Simulation summary

According to r²SCAN, InGaS3 (C2/m) (+1% equibiaxial strain in (001)) has a longest distance from In to its first shell of neighbours of 2.907 Å and a strain normal to the (001) plane of -0.555 %.